r2SCAN+rVV10 predicts that a rearranged configuration of the OH-covered amorphous InGaZnO4 surface after exchange of 1.7 OH groups per nm² for F (A = 1.16 nm² per surface cell) (remark: from a provisional projection; one patch of a glass that a learned potential made) has a ⟨ICOHP⟩ of intact Ga–O back bonds, before modification, surface Ga sites taking up 1 added F of -6.12 eV and a mean ICOHP of remaining gallium–oxygen back bonds after the modification at surface Ga attached to 1 added F of -6.24 eV. r2SCAN+rVV10 gives initially bare α-quartz SiO2(0001), closed by siloxane bridges, after adsorbing 2.8 HCl per nm² (1.44 nm² cell) (remark: a rebuilt layer, which a real surface needn't reach; from a provisional projection) a ⟨ICOHP⟩ of intact Si–O back bonds, before modification, surface Si sites taking up 1 added Cl of -9.12 eV and a mean ICOHP of remaining silicon–oxygen back bonds after the modification at surface Si attached to 1 added Cl of -8.83 eV. r2SCAN+rVV10 gives F-substituted anatase TiO2(101), with 2.6 O/nm² of the initially bare surface replaced by 2 F per O (A = 1.16 nm² per surface cell) (remark: from a provisional projection) a ⟨ICOHP⟩ of intact Ti–O back bonds, before modification, surface Ti sites taking up 1 added F of -3.76 eV and a mean ICOHP of remaining titanium–oxygen back bonds after the modification at surface Ti attached to 1 added F of -4.34 eV. r2SCAN+rVV10 gives hydroxylated α-Al2O3(0001) with 15.3 bridge-bonded OH per nm², after HF adsorption of 2.9 per nm² (A = 1.37 nm² per surface cell) (remark: a rebuilt layer, which a real surface needn't reach; from a provisional projection) a ⟨ICOHP⟩ of intact Al–O back bonds, before modification, surface Al sites taking up 1 added F of -4.78 eV and a mean ICOHP of remaining aluminum–oxygen back bonds after the modification at surface Al attached to 1 added F of -4.91 eV.